formula; space group; method; result; expt.
InCu₂BS₄; I4̄2m; r2SCAN meta-GGA; "mass per unit volume 4.58 g/cm3; signed distance to the hull of all other phases (positive above) 20 meV per atom; cohesive energy 4.05 eV per atom"; -
Hf2Ag; I4/mmm; r2SCAN meta-GGA; "mass per unit volume 12.64 g/cm3; signed distance to the hull of all other phases (positive above) -34 meV per atom; cohesive energy 5.35 eV per atom; N(EF) 0.37 per eV per atom"; -
Ba3SbI3; I4132; r2SCAN+rVV10; "mass per unit volume 4.44 g/cm3; signed distance to the hull of all other phases (positive above) 20 meV per atom; cohesive energy 3.81 eV per atom"; -
Zn₄Ti; R3̄m; r2SCAN+rVV10; "mass per unit volume 7.09 g/cm3; signed distance to the hull of all other phases (positive above) 117 meV per atom; cohesive energy 2.40 eV per atom; N(EF) 0.48 per eV per atom"; -
Ce3Mn4Pb4; Immm; r2SCAN meta-GGA; "mass per unit volume 8.72 g/cm3; signed distance to the hull of all other phases (positive above) 90 meV per atom; cohesive energy 3.60 eV per atom; N(EF) 0.70 per eV per atom"; -
Ir₂Co; Immm; r2SCAN meta-GGA; "mass per unit volume 18.65 g/cm3; signed distance to the hull of all other phases (positive above) 47 meV per atom; cohesive energy 6.25 eV per atom; N(EF) 1.11 per eV per atom"; -
AlTb₃; Pm3̄m; r2SCAN meta-GGA; "mass per unit volume 7.75 g/cm3; signed distance to the hull of all other phases (positive above) 36 meV per atom; N(EF) 0.96 per eV per atom"; -
Ba4BiO6; R-3c; r2SCAN meta-GGA; "mass per unit volume 6.75 g/cm3; signed distance to the hull of all other phases (positive above) 36 meV per atom; cohesive energy 4.89 eV per atom"; -
KCuO2; Cmcm; r2SCAN meta-GGA; "mass per unit volume 3.24 g/cm3; signed distance to the hull of all other phases (positive above) -81 meV per atom; cohesive energy 3.77 eV per atom"; -
BaMg2In2; I4/mmm; r2SCAN+rVV10; "mass per unit volume 4.68 g/cm3; signed distance to the hull of all other phases (positive above) -20 meV per atom; cohesive energy 2.65 eV per atom; N(EF) 0.43 per eV per atom"; -
Nb₆Mg₃O₁₁; P3̄m1; r2SCAN meta-GGA; "mass per unit volume 5.66 g/cm3; signed distance to the hull of all other phases (positive above) -18 meV per atom; cohesive energy 6.43 eV per atom"; -
spinel In₅AgS₈; -; r2SCAN+rVV10; "mass per unit volume 4.90 g/cm3; signed distance to the hull of all other phases (positive above) -21 meV per atom; cohesive energy 3.64 eV per atom"; Ag0.5In2.5S4 (alloy, spinel, Fd-3m): density = 4.92 g/cm³ (X-ray density)
LiCaN; Pnma; r2SCAN meta-GGA; "mass per unit volume 2.39 g/cm3; signed distance to the hull of all other phases (positive above) -37 meV per atom; cohesive energy 3.59 eV per atom"; -
InNiMg; Fddd; r2SCAN meta-GGA; "mass per unit volume 6.39 g/cm3; signed distance to the hull of all other phases (positive above) -22 meV per atom; cohesive energy 3.14 eV per atom; N(EF) 0.25 per eV per atom"; -
HgMg₂Te₃; Cmc2₁; r2SCAN+rVV10; "mass per unit volume 5.17 g/cm3; signed distance to the hull of all other phases (positive above) 14 meV per atom; cohesive energy 2.71 eV per atom"; -
Cu2BeGeTe4; I-4; r2SCAN meta-GGA; "mass per unit volume 5.82 g/cm3; signed distance to the hull of all other phases (positive above) 9 meV per atom; cohesive energy 3.27 eV per atom"; -